Calculated properties

Crystal & Symmetry & Theory & Energy of mixing ΔE$_{mix}$ (reference states: InSnO$_3$Br and InSnO$_3$I, both in space group Pmmm) [meV atom⁻¹] \\
\hline
In2Sn2O6IBr & Fmmm & PBEsol & 6.163 \\